Computed values

## Mn-Pt compound Mn3Pt (space group #221), (111) surface, 6.2-Å-thick slab
r2SCAN results
density of electronic states g(E) within roughly 0.2 eV on either side of the Fermi level: 1.009 states/eV per atom
spin polarization ratio near the Fermi energy: -26.10 %
largest local magnetic moment (spin contribution): 3.659 μ_B

## La-In-Sn compound La6InSn2 (space group #189), (10-10) surface, 22.6-Å-thick slab
SG4 results
remark: doubtful: it includes the strain energy of another functional's geometry
surface formation energy: 0.9 J m-2

## CsAgBr3 (cesium silver bromide) (space group #139)
PBEsol results
formation energy per atom: -1.1 eV/atom

## wurtzite ZnSe (space group P63mc), Ge substituting for Se, 1 in 18
r2SCAN+D3(BJ)-ATM results
remark: doubtful
theoretical width of the largest electronic gap close to E_F: 0.754 eV
experiment: undoped ZnSe (wurtzite, P63mc): band gap 2.8 eV (0 K, direct)

## Ba2H3Br (space group #164), oxygen-for-hydrogen substitution (O(H)) (12-fold site), 3.7% O doping
HSE06 results
theoretical width of the largest electronic gap close to E_F: 2.877 eV
total spin magnetic moment of the cell: 1 μ_B
largest local magnetic moment (spin contribution): 0.082 μ_B

## CrVO4-type AlPO4, tin-for-phosphorus substitution (Sn(P)), 1/8 substitution
HSE06 results
ΔE_sub: 7.7 eV

## Hf2ZrC2N (space group #156), boron-for-carbon substitution (B(C)) (next to 6 Hf), 12.5% B doping
r2SCAN results
unit cell dimension a: 3.282 Å
cell length c: 8.041 Å
average distance from the dopant site to its 6 nearest neighbors: 2.325 Å
relative change in mean atomic volume: 0.920 %

## ordered Sr4Te1.5Se1.5 (space group #12)
SOGGA11 results
remark: doubtful: it includes the strain energy of another functional's geometry
formation energy per atom: -1.6 eV/atom

## Hf3C2Sn (space group P63/mmc), Al substituting for Sn, 1 in 6
SevenNet-l3i5 (machine-learned potential) results
ΔE_sub: 0.3 eV

## EuHg (space group Pm-3m), (110) surface, 5.4 Å film
PBEsol+SOC results
work function Φ: 3.0 eV

## Ti3Fe2Ru4Si3 (titanium iron ruthenium silicide) (space group #44)
r2SCAN results
transverse acoustic velocity v_T in polycrystalline form: 4.274 km s⁻¹
Debye temperature from elastic constants: 607.0 K

## Ni-Au compound NiAu, (001)-cut slab, ~14 Å thick, outermost Au replaced by Pd
HSE06 results
remark: doubtful
work function Φ: 4.7 eV

## SrSn2Se3 (strontium tin selenide) (space group #164)
PBEsol results
compression modulus: 52 GPa

## WMoS2Se2 (space group #10), nanosheet, 3L
MS1 results
remark: doubtful
electron affinity χ: 4.4 eV

## CaYPd6 (space group P4/mmm), neutral Pd vacancy (next to 2 Ca, 8 Pd and 2 Y), 32-atom cell, from the pure elements
PBEsol results
formation energy E_f: 1.3 eV

## V2GaC (vanadium gallium carbide) (space group #194), arsenic-for-gallium substitution (As(Ga)), 1/8 substitution
PBEsol results
ΔE_sub: 0.1 eV

## CsMg2Cd2As3 (cesium magnesium cadmium arsenide) (space group #47), indium-for-cadmium substitution (In(Cd)), 1/8 substitution
MACE-MPA-0 (machine-learned potential) results
ΔE_sub: 0.3 eV

## Mg3Sn5O8 (magnesium tin oxide) (space group #99), gallium-for-tin substitution (Ga(Sn)) (site 1 of 4), 1/10 substitution
r2SCAN results
total spin magnetic moment of the cell: 1 μ_B
largest local magnetic moment (spin contribution): 0.123 μ_B

## Sc-Pd-Ni compound Sc5PdNi4 (space group #123), (110) surface, 6.7-Å-thick slab
r2SCAN results
work function Φ: 3.7 eV

## ordered CdSe0.25S0.75 (space group #38)
r2SCAN results
formation energy referenced to the P42/mnm phases of CdSe and CdS: 4.475 meV/atom

## Ti4RhAg, (110) film, about 8 Å thick
PBEsol results
remark: doubtful: the cells may be in different spin or electronic states, so their differences needn't come from the stated change
work function Φ: 4.1 eV

## Ru-Rh-Ga compound RuRh2Ga3 (space group #123), (110) surface, 8.5-Å-thick slab
HSE06 results
remark: doubtful: it includes the strain energy of another functional's geometry
surface formation energy: 1.8 J m-2

## KInO2 (space group P63/mmc), (11-20) surface, 5.0 Å film
r2SCAN+D4 results
surface formation energy: 1.1 J m-2

## Zr-Pt-Ga compound Zr2Pt2Ga (space group #15), (100) surface, 8.8-Å-thick slab
HSEsol results
density of electronic states g(E) within roughly 0.2 eV on either side of the Fermi level: 0.456 states/eV per atom

## Ta-Pt compound TaPt (space group #51), iron-for-platinum substitution (Fe(Pt)), 1/16 substitution
HSEsol results
density of electronic states g(E) within roughly 0.4 eV on either side of the Fermi level: 0.582 states/eV per atom

## Ba2H3I (space group #164), (11-20) surface, 8.9-Å-thick slab
HSE06 results
theoretical min. direct gap: 3.503 eV

## SrIrO4 (strontium iridium oxide) (space group #15)
PBEsol results
density of electronic states g(E) within roughly 0.4 eV on either side of the Fermi level: 0.722 states/eV per atom

## K2Zn3O4 (potassium zinc oxide) (space group #15)
DD-PBE0 results
theoretical width of the largest electronic gap close to E_F: 4.178 eV
theoretical HOMO-LUMO gap: 4.178 eV

## AgGa3Al (space group P63mc), neutral Ga-on-Ag antisite, 40-atom cell
r2SCAN results
mean outward relaxation of the nearest neighbours around the defect: 0.011 Å
maximum change in position of a host atom: 0.037 Å

## ordered CuI0.75Cl0.25 (space group #215)
mBJ results
theoretical width of the largest electronic gap close to E_F: 1.976 eV
theoretical HOMO-LUMO gap: 1.976 eV

## Ta-Rh compound Ta5Rh (space group #65), (010) surface, 6.8-Å-thick slab
HSE06 results
work function Φ: 4.9 eV

## V12Al3Ge (vanadium aluminum germanide) (space group #47), neutral vanadium-site vacancy (v(V)) (site 3 of 5), simulation box of 32 atoms
HISS results
density of electronic states g(E) within roughly 0.4 eV on either side of the Fermi level: 0.760 states/eV per atom